1. VFe2Pt3 (P4/mmm, no. 123): DFT (PBEsol) transverse speed of sound in a polycrystal 2.864 km/s, elastic Debye temperature 398.9 K
2. La4AlIn3Se8 (Cm, no. 8): PET-OMat-S (machine-learned potential) transverse speed of sound in a polycrystal 2.205 km/s, elastic Debye temperature 244.7 K
3. Mg3HfZr2Ni3 (Amm2, no. 38): SevenNet-0 (machine-learned potential) (remark: doubtful: it relaxed to a cell whose proportions differ from the given one's by over 8%) transverse speed of sound in a polycrystal 1.536 km/s, elastic Debye temperature 200.4 K
4. ZnCd3STe3 (R3m): PET-OMat-S (machine-learned potential) transverse speed of sound in a polycrystal 1.697 km/s, elastic Debye temperature 178.7 K
5. Ba3Sr3S2Te2Se2 (P2/m): SevenNet-0 (machine-learned potential) transverse speed of sound in a polycrystal 2.071 km/s, elastic Debye temperature 208.8 K
6. MgHg2Se2S (P1): DFT (r2SCAN) transverse speed of sound in a polycrystal 1.556 km/s, elastic Debye temperature 173.6 K
7. Y6MgZn3Ga2 (Cm, no. 8): SevenNet-l3i5 (machine-learned potential) transverse speed of sound in a polycrystal 1.998 km/s, elastic Debye temperature 233.2 K
8. Al2SeSTe (Cc, no. 9): WC transverse speed of sound in a polycrystal 2.233 km/s, elastic Debye temperature 247.1 K
9. Ta2Mo4BC3 (Amm2, no. 38): DFT (PBEsol) transverse speed of sound in a polycrystal 2.698 km/s, elastic Debye temperature 403.5 K
10. BaGa2Te4 (Cccm, no. 66): DFT (PBEsol) transverse speed of sound in a polycrystal 1.582 km/s, elastic Debye temperature 161.6 K
11. Cd2Zn6SeS5Te2 (Cm, no. 8): PET-OMat-S (machine-learned potential) transverse speed of sound in a polycrystal 2.237 km/s, elastic Debye temperature 257.0 K
12. V3Mn2Fe (P4/mmm, no. 123): DFT (PBEsol) transverse speed of sound in a polycrystal 3.799 km/s, elastic Debye temperature 562.3 K
13. Li3Ag6Au2 (C2/m, no. 12): PET-OMAD-S (machine-learned potential) transverse speed of sound in a polycrystal 1.798 km/s, elastic Debye temperature 238.4 K
14. BaSrGe4Sb4 (P2/m): SevenNet-0 (machine-learned potential) transverse speed of sound in a polycrystal 1.278 km/s, elastic Debye temperature 136.8 K
15. TaNbAu4 (Cmmm): DFT (PBEsol) transverse speed of sound in a polycrystal 2.074 km/s, elastic Debye temperature 270.7 K
16. Fe4CoAl (P4/mmm, no. 123): DFT (PBEsol) transverse speed of sound in a polycrystal 3.784 km/s, elastic Debye temperature 562.2 K